Compound & Functional & Remark & Result \\
\hline
RuGa$_{2}$(001)/gallium arsenide (111)B & r2SCAN+rVV10 & - & work of separation 1.47 J/m²; shortest distance across 2.27 Å; interface dipole 0.0343 eV \\
titanium dioxide (100) (P4$_{2}$/mnm)/Si$_{3}$Ge(210) [diamond structure (310)] junction & r2SCAN+rVV10 with HSE06 band edges & - & valence offset (film less substrate) -2.68 eV; conduction offset (film less substrate) -0.135 eV \\
magnesium selenide (100)/DyNiSb(100) junction & r2SCAN+rVV10 with HSE06 band edges & 4f levels left out & valence offset (film less substrate) -2.04 eV; conduction offset (film less substrate) 0.0620 eV \\
aluminum(100) contact to Ba$_{4}$Ta$_{2}$O$_{9}$(10-12), coincidence cell 2 & r2SCAN+rVV10 with HSE06 band edges & this method failed a lab check: a barrier's change between two metals on one substrate & electron barrier 1.71 eV; hole barrier 3.89 eV \\
bismuth trifluoride (101)/strontium fluoride (111) junction & r2SCAN+rVV10 with HSE06 band edges & - & valence offset (film less substrate) 0.988 eV \\
Fm-3m BaF2(111) on Fm-3m PbS(111) & r2SCAN+rVV10 with HSE06 band edges & - & valence offset (film less substrate) -5.39 eV; conduction offset (film less substrate) 3.00 eV \\
YNiSb(110)/ErAuSn(110) & r2SCAN+rVV10 & - & work of separation 3.07 J/m²; shortest distance across 2.71 Å; interface dipole -0.599 eV \\
Hg$_{x}$Mg$_{1-x}$Te (x = 0.375)/Hg$_{0.375}$Mg$_{0.625}$S$_{0.4375}$Te$_{0.5625}$ interface grown on Cd$_{0.3125}$Mg$_{0.6875}$S$_{0.1875}$Te$_{0.8125}$(001) & HSE06 + SOC & - & electron barrier from the first layer into the second -0.280 eV; hole barrier from the first layer into the second 0.268 eV; theoretical first layer's gap 1.44 eV; theoretical second layer's gap 1.42 eV \\
titanium trialuminide (001) contact to barium orthostannate (001) & r2SCAN+rVV10 with HSE06 band edges & this method failed a lab check: a barrier's change between two metals on one substrate & electron barrier 0.601 eV; hole barrier 3.82 eV \\
indium phosphide (110)/arsenic trisulfide (010) junction & r2SCAN+rVV10 with HSE06 band edges & - & valence offset (film less substrate) 0.998 eV; conduction offset (film less substrate) -0.324 eV \\
zirconium monosulfide (001)/LaNi$_{2}$(100) & r2SCAN+rVV10 & - & work of separation 1.72 J/m²; shortest distance across 2.31 Å; contact potential -0.0841 eV \\
rhodium(111)/barium magnesium niobate (11-20) & r2SCAN+rVV10 & this method failed a lab check: work of separation & work of separation 1.38 J/m² \\